DFT results

We ran r2SCAN meta-GGA on an O atom (bonded to 2 In and 1 Ga; 2.69 Å from the defect) at an O vacancy holding one H (charge -1; as H on metal; the missing O was bonded to 3 In and 1 Zn; nearest metals In at 1.7 Å, Zn at 2.0 Å, In at 2.5 Å, In at 2.7 Å and In at 2.8 Å) in low-density a-InGaZnO4 model with ρ = 5.53 g·cm⁻³ (remark: such values missed their lab check; a learned potential made the glass; it may ionize in a larger cell; metals trap two of the electrons, and in HSE06 such forms are almost never as stable as charge +1) and found that its ¹⁷O QCC (C_Q) is 4.97 MHz and its electric-field-gradient (EFG) asymmetry η is 0.45.